DFT results

At the r²SCAN level, URuB (Pnma) shows a volume of 14.7 Å³/atom.